Calculated properties

PtSnS₂Se₂, sheet, isotropic in-plane strain of +2.4% | GLLB-SC | hole effective mass m_h* harmonically averaged over directions 0.537 m0
ordered In₀.₂₅Al₀.₇₅As in P4̄3m, +2.25% strain applied along the [001] axis | GLLB-SC | hole effective mass m_h* harmonically averaged over directions 0.239 m0
InAuCs₂Br₆ in I4/mmm | optB88-vdW (remark: doubtful: the gap is so narrow that the bands may be inverted) | hole effective mass m_h* harmonically averaged over directions 0.577 m0
BaSrTi2O6 in Amm2, on the lattice of BaSrZr2O6 | DFT (PBEsol) | hole effective mass m_h* harmonically averaged over directions 1.406 m0
Zr₂SrPbO₆ in R3m, cell parameters taken from PbCaZr₂O₆ | DFT (PBEsol) | hole effective mass m_h* harmonically averaged over directions 1.520 m0
In₂BN₃ in P3m1 | DFT (PBEsol) (remark: doubtful: the gap is so narrow that the bands may be inverted) | hole effective mass m_h* harmonically averaged over directions 0.158 m0
ordered Sr₀.₅Ca₀.₅TiO₃ in P4/mmm | PBE+U (remark: doubtful) | hole effective mass m_h* harmonically averaged over directions 1.169 m0
ScPO₄ in I4̄, +2.4% biaxial (001) strain at constant perpendicular cell length | DFT (PBEsol) (remark: doubtful) | hole effective mass m_h* harmonically averaged over directions 2.034 m0